Compound, System, Method, Remark, Result
Fe_6 on β-Si3N4(10-10) (4.5 NH2 nm⁻² and 4.5 NH nm⁻²), "putative global minimum, unreacted with the surface", r2SCAN+rVV10, this method missed its lab check; rests on an intact structure that is metastable against reacting with the surface, fragmentation energy into adsorbed clusters of 4 and 2 atoms 3.83 eV; fragmentation energy into adsorbed clusters of 3 and 3 atoms 4.02 eV
supported Fe_6 cluster on a single layer of MoTe2, "putative global minimum, unreacted with the surface", DFT (PBEsol), "the same calculation in r2SCAN+rVV10 missed its lab check; a larger cell may hold a lower, longer shape; rests on an intact structure that is metastable against reacting with the surface", fragmentation energy into adsorbed clusters of 4 and 2 atoms 1.91 eV; fragmentation energy into adsorbed clusters of 3 and 3 atoms 0.55 eV
Cu_6 on unpassivated Ge(100) p(2×2) (buckled-dimer reconstruction), "putative global minimum, unreacted with the surface", DFT (PBEsol), the same calculation in r2SCAN+rVV10 missed its lab check; an atom lies within the surface; includes a change of depth between the clusters; rests on an intact structure that is metastable against reacting with the surface, fragmentation energy into adsorbed clusters of 4 and 2 atoms 0.12 eV; fragmentation energy into adsorbed clusters of 3 and 3 atoms 0.08 eV
6-atom copper cluster adsorbed on the α-cristobalite SiO2(101) surface bearing 2.4 trimethylsiloxy and 2.4 OH groups per nm², "putative global minimum, unreacted with the surface", HSE06+D3(BJ)//r2SCAN+rVV10, the same calculation in r2SCAN+rVV10 missed its lab check; may include a change of the surface itself; an atom lies within the surface; rests on an intact structure that is metastable against reacting with the surface, fragmentation energy into adsorbed clusters of 4 and 2 atoms 1.56 eV